We ran DFT-HSE06 on Cu2Au3Sn (Cmmm) (on the lattice of Cu2In3Sn) and found that its calculated bandgap is 0.00 eV.
We ran AM05 on TiFeCoIn (F-43m) and found that its formation energy per atom is -0.20 eV atom⁻¹.
When Ga5P2AsSb2 (#119) is calculated with DFT-PBEsol, the V/N is 23.8 Å³/atom.
We ran DFT-r2SCAN on Au8SF6 (R-3) (remark: doubtful) and found that its mean distance to the closest neighbouring atom is 2.170 Å and its c is 9.856 Å.
When trinickel silicide (#225) (on the lattice of Mn3Si) is calculated with DFT (LDA), the D(E) averaged from about 0.2 eV below to about 0.2 eV above EF is 0.642 states/eV per atom, the average Fermi velocity is 4.663 10⁵ m/s and the largest on-site spin moment is 0.000 Bohr magnetons.
When CsMg2Zn2As3 (#47) is calculated with DFT-PBEsol, the calculated bandgap is 0.68 eV.
When In4PAs2Sb (I-4) is calculated with DFT-r2SCAN, the median energy of optical excitations is 3.300 eV.
We ran DFT-r2SCAN on Cd2GaBiO6 (R3) and found that its VRH shear modulus G is 65.58 GPa, its aggregate Young's modulus Y (VRH) is 172.3 GPa, its C11 is 284.9 GPa, its C12 is 141.2 GPa and its C13 is 98.04 GPa.
When cesium orthovanadate (#44) is calculated with LAK (remark: doubtful), the hole conductivity effective mass (directional harmonic mean) is 5.145 m0.
We ran PET-MAD-S 1.6 (machine-learned potential) on SrIn3 (#221) and found that its lowest zone-centre optic mode frequency (negative when imaginary) is 47.54 1/cm.
When ScRuZn5 (P4/mmm) is calculated with DFT-r2SCAN, the D(E) averaged from about 0.2 eV below to about 0.2 eV above EF is 0.555 states/eV per atom.
We ran optB88-vdW on WIrNi4 (#216) and found that its D(E) averaged from about 0.2 eV below to about 0.2 eV above EF is 1.056 states/eV per atom.